Calculated properties

rhombohedral BaNbSb2 (space group R-3m) was studied in OFR2 (remark: doubtful: it includes the strain energy of another functional's geometry), where its enthalpy of formation equals -0.49 eV/atom.